DFT results

amorphous InZnO_x (In/Zn = 5/1), In atom (with a share of the trapped electrons; neighbours O at 2.07, 2.15, 2.23 and 2.28 Å; nearest metal In at 2.83 Å; 3.31 Å from the defect) at interstitial H (charge -1; as a hydroxyl; nearest metals In at 2.6 Å, In at 3.0 Å, In at 3.0 Å, In at 3.3 Å and In at 3.3 Å) | r2SCAN (remark: not checked against measurements; a learned potential made the glass; the structure isn't a minimum in HSE06; it may ionize in a larger cell; metals trap two of the electrons, and in HSE06 such forms are almost never as stable as charge +1; includes a lasting rearrangement of the glass; without the cell's charged background, about 0.2 eV higher per unit of positive charge; with the core hole its sign may differ) | initial-state chemical shift of the In 1s binding energy from its mean in the defect-free film 0.54 eV | initial-state indium 1s core-electron binding energy minus that of the same atom without the defect 0.65 eV
amorphous In-Ga-Zn-O (In:Ga:Zn = 3:2:1), In atom (bonded to 6 O; 3.30 Å from the defect) at an O vacancy holding two H (charge 0; as two H on metals; the missing O was bonded to 1 In, 1 Ga and 1 Zn; nearest metals Ga at 1.8 Å, Zn at 1.9 Å, In at 2.2 Å, Ga at 3.2 Å and Ga at 3.5 Å) | r2SCAN (remark: not checked against measurements; a learned potential made the glass; with the core hole its sign may differ) | initial-state chemical shift of the In 1s binding energy from its mean in the defect-free film 0.10 eV | initial-state indium 1s core-electron binding energy minus that of the same atom without the defect 0.07 eV